When ScTcRu (Imma, No. 74) is calculated with DFT (r2SCAN), the ρ_calc is 8.19 g/cm³, the formation energy with respect to competing phases is 52 meV/atom, the cohesive energy per atom is 5.87 eV per atom and the density of states at the Fermi energy is 0.88 per eV per atom.

When AgGa(SeO3)2 (P-3m1) is calculated with DFT (r2SCAN), the ρ_calc is 4.50 g/cm³, the formation energy with respect to competing phases is 65 meV/atom and the cohesive energy per atom is 3.76 eV per atom.

We ran DFT (PBE) on LiBeB2N3 (C2, No. 5) and found that its ρ_calc is 1.95 g/cm³, its formation energy with respect to competing phases is 13 meV/atom and its cohesive energy per atom is 5.89 eV per atom.

When SrHCl (P4/nmm, No. 129) is calculated with r²SCAN+rVV10, the ρ_calc is 3.57 g/cm³, the formation energy with respect to competing phases is -55 meV/atom and the cohesive energy per atom is 3.75 eV per atom. In experiments on it, the density is 3.48 g/cm³ (PbClF type, 298 K).

We ran DFT (r2SCAN) on BaSi(BO3)2 (R-3, No. 148) and found that its ρ_calc is 4.26 g/cm³, its formation energy with respect to competing phases is 102 meV/atom and its cohesive energy per atom is 6.49 eV per atom.

When BeTiF6 (Fm-3m, No. 225) is calculated with DFT (r2SCAN), the ρ_calc is 3.02 g/cm³, the formation energy with respect to competing phases is 81 meV/atom and the cohesive energy per atom is 5.22 eV per atom.

When Li2Pt3Cd7 (P-3m1, No. 164) is calculated with DFT (r2SCAN), the ρ_calc is 10.90 g/cm³, the formation energy with respect to competing phases is 30 meV/atom, the cohesive energy per atom is 2.70 eV per atom and the density of states at the Fermi energy is 0.28 per eV per atom.

We ran DFT (r2SCAN) on IrGaGe (Cm, No. 8) and found that its ρ_calc is 11.21 g/cm³, its cohesive energy per atom is 4.96 eV per atom and its density of states at the Fermi energy is 0.35 per eV per atom.

We ran DFT (r2SCAN) on Cs2Rb (P63/mmc) and found that its ρ_calc is 1.71 g/cm³ and its cohesive energy per atom is 0.70 eV per atom.

We ran r²SCAN+rVV10 on LiBiSnI6 (P312, No. 149) and found that its ρ_calc is 5.25 g/cm³, its formation energy with respect to competing phases is 53 meV/atom and its cohesive energy per atom is 2.47 eV per atom.

When LiCl3·2H2O (P1, No. 1) is calculated with r²SCAN+rVV10, the ρ_calc is 1.65 g/cm³ and the cohesive energy per atom is 3.14 eV per atom.

When Nb2O5 (P2/m, No. 10) is calculated with DFT (r2SCAN), the ρ_calc is 5.15 g/cm³, the formation energy with respect to competing phases is 32 meV/atom and the cohesive energy per atom is 6.72 eV per atom. In the lab, Nb2O5 (monoclinic) shows a density of 4.6 g/cm³. In the lab, Nb2O5 (phase not stated) shows a cohesive energy of 6.85 eV per atom (atomization enthalpy at 298 K, from measured heats, thermochemical cycle).